Calculated properties

When the etch step *GaCl + *N + HF(g) + H2O(g) → *GaCl-F + *N-H + H2O(g), where F is shared with Ga and Ga (HF splitting its H-F bond over GaCl and N, with H2O as the proton's relay) on GaN(0001), with three Cl for every four top Ga atoms (at a site where one N atom starts bonded to Ga at 1.93, Ga at 1.94, Ga at 1.95, Ga at 1.98 Å, 1.05 nm² cell) is calculated with rev-vdW-DF2//r²SCAN+rVV10 (remark: not checked against measurements; other bonds change too; the polar slab has an unscreened field), the co-adsorption energy of both molecules before reaction (negative if bound) is -0.97 eV.
We ran DFT (r2SCAN) on a Ga atom (bonded to 5 O; 3.78 Å from the defect) at interstitial H (charge -1; as H on metal; nearest metals Zn at 1.7 Å, Zn at 2.0 Å, In at 2.4 Å, In at 2.8 Å and Ga at 3.6 Å) in non-crystalline In–Ga–Zn oxide with [In]:[Ga]:[Zn] = 2:3:1 (remark: such values missed their lab check; a learned potential made the glass; usually not the lowest form at this charge; includes a lasting rearrangement of the glass) and found that its quadrupole coupling C_Q of ⁷¹Ga is -12.4 MHz and its field-gradient asymmetry η is 0.34.
We ran harmonic transition-state theory on RPBE//rev-vdW-DF2 on Ti(CH₃)Cl₃* + Si* → Ti(CH₃)Cl₂* + SiCl* on the Si/Ti-terminated Ti₅Si₃(0001) surface (remark: the program warned about an electronic state; the barrier may be too low, as DFT didn't follow the whole path) and found that its log10 of the forward rate constant in s⁻¹ (200 °C, per site at unit coverages) is 3.4, its log10 of the forward rate constant in s⁻¹ (300 °C, per site at unit coverages) is 5.0, its log10 of the forward rate constant in s⁻¹ (400 °C, per site at unit coverages) is 6.2 and its log10 of the backward rate constant in s⁻¹ (300 °C, per site at unit coverages) is 0.6.
We ran HSE06 on r²SCAN geometries on an In atom (bonded to 4 O and 1 H; to 5 O without the defect; 1.91 Å from the defect) at an O vacancy holding one H (charge +1; as H on metal; the missing O was bonded to 1 In and 3 Zn; nearest metals In at 2.0 Å, Zn at 2.1 Å, Zn at 2.3 Å, Zn at 3.1 Å and Zn at 3.2 Å) in a-In-Zn-O (cation ratio In:Zn = 1:5) (remark: such values missed their lab check, which had only other elements; a learned potential made the glass) and found that its quadrupole coupling C_Q of ¹¹⁵In is -203 MHz.